| Compound | Space group | System | Theory | Remark | Result |
|---|---|---|---|---|---|
| YScO3 | Pnma | interstitial Sc | HSE06 | - | charge-state transition level (3+/2+) referenced to the VBM 4.35 eV; charge-state transition level (3+/2+) under the CBM 1.98 eV; charge-state transition level (2+/1+) referenced to the VBM 4.85 eV; charge-state transition level (2+/1+) under the CBM 1.48 eV; charge-state transition level (1+/0) referenced to the VBM 5.34 eV; charge-state transition level (1+/0) under the CBM 0.99 eV |
| AgScP2Se6 | P-31c | point defect Sb_Se | r²SCAN+rVV10 with HSE06 band edges | further charges may be stable | charge-state transition level (3+/1+) referenced to the VBM 0.28 eV; charge-state transition level (3+/1+) under the CBM 2.11 eV; charge-state transition level (1+/0) referenced to the VBM 0.57 eV; charge-state transition level (1+/0) under the CBM 1.81 eV; charge-state transition level (0/1-) referenced to the VBM 1.07 eV; charge-state transition level (0/1-) under the CBM 1.31 eV |
| ErMoO4F | P21/c | point defect S_F, in the growth limit that most favours this defect | r²SCAN with HSE06 band edges | further charges may be stable | formation energy at the VBM for charge state +3 -5.21 eV; formation energy at the VBM for charge state +2 -2.81 eV; formation energy at the VBM for charge state +1 -0.51 eV; formation energy at the VBM for charge state 0 2.62 eV; formation energy at the VBM for charge state -1 5.75 eV |
| (100) CrV3O9 surface | C2/c | terminated by a half-occupied layer of Cr, with O beneath | r²SCAN+U | - | energy of filled surface states above the top of the valence band 0.37 eV; bulk CBM minus lowest unoccupied surface-state energy 0.23 eV; mean in-plane tensile surface stress 0.4 N/m |
| MgGe2O5 | P-1 | point defect Sb_Ge, Wyckoff 1b, (x, y, z) = (0, 0, 0.5) | DD-RSH-CAM | - | charge-state transition level (1+/1-) referenced to the VBM 5.64 eV; charge-state transition level (1+/1-) under the CBM 0.77 eV |
| (001) double perovskite Sr2CaMoO6 surface | - | terminated by 2 O, with CaMo beneath, from the bulk band edges | HSE06 | - | valence band maximum below the vacuum level 6.77 eV |
| (21-30) BaTiSe3 surface | P63/mmc | terminated by a half-occupied layer of Se, with Se (out of BaSe), Ba (out of BaSe), a half-occupied layer of Se and 2 Ti beneath | r²SCAN+rVV10 | - | work function Φ 4.82 eV |
| Rb2In2(Te4O10)(TeO3)2 | P-1 | point defect O_i | r²SCAN with HSE06 band edges | further charges may be stable | unpaired electron number in the q = +2 state 2; unpaired electron number in the q = 0 state 0.00; unpaired electron number in the q = -1 state 1; unpaired electron number in the q = -2 state 0.00 |
| pyrite-type MgSe2 | Pa-3 | point defect I_Se | r²SCAN with HSE06 band edges | - | full width at half maximum of the emission band at 300 K for hole capture at charge -1 0.40 eV |
| Ag2CdO4 | I41/a | Li on Cd's site | HSE06 | further charges may be stable | charge-state transition level (1+/1-) referenced to the VBM 0.64 eV; charge-state transition level (1+/1-) under the CBM 1.51 eV |
| LuNi0.75Cr0.25O3 | P21/c | substitutionally disordered alloy | r²SCAN+U | - | mixing energy -0.1 meV atom⁻¹; interaction parameter Ω -0.002 eV per shared site; net spin moment ms 0.30 μ_B/atom; calculated density 8.89 g/cm3; excess volume relative to Vegard's law 0.8 % |
| Ge4Se9 | Pca21 | point defect Cl_Se, 4a site at (0.15, 0.34, 0.48) | r²SCAN+rVV10 with HSE06 band edges | - | unpaired electron number in the q = +1 state 0.00; unpaired electron number in the q = 0 state 1; unpaired electron number in the q = -1 state 0.00 |
| stannite Ag2CdGeSe4 | I-42m | self-trapped electron | r²SCAN+rVV10 | no self-trapped carrier was found | EST 0.00 eV |
| (10-11) Ba3V2O8 surface | R-3m | terminated by a half-occupied layer of Ba, with Ba and O beneath, from the bulk band edges | r²SCAN | - | valence band maximum below the vacuum level 4.87 eV |
| SrIn2P2 | P63/mmc | point defect V_P | HSE06 | - | charge-state transition level (1+/0) referenced to the VBM 0.28 eV; charge-state transition level (1+/0) under the CBM 0.74 eV; charge-state transition level (0/1-) referenced to the VBM 0.46 eV; charge-state transition level (0/1-) under the CBM 0.56 eV; charge-state transition level (1-/2-) referenced to the VBM 0.98 eV; charge-state transition level (1-/2-) under the CBM 0.04 eV |
| (10-11) Ba4SrCa8 surface | R-3m | Ca-terminated, with Sr beneath | r²SCAN | - | work function Φ 2.53 eV |